Calculated properties

We ran HSE06 ΔSCF on r2SCAN+rVV10 geometries on a surface Zr atom (bonded to 6 O, and to Cl of the adsorbate; 1.5 Å below the adsorbate-free surface's top heavy atom; one of 2 alike) beside intact adsorbed TiCl4 on hydroxylated monoclinic ZrO2(-111), with 4.5 bridging OH per nm² (coverage 0.75 per nm²) (remark: its lab check passed, but had no case like this; a bond of the surface opens; less sure for a transition metal in a compound) and found that its E_B(Zr 3d5/2) − E_B(substrate Zr 3d5/2) is 0.16 eV.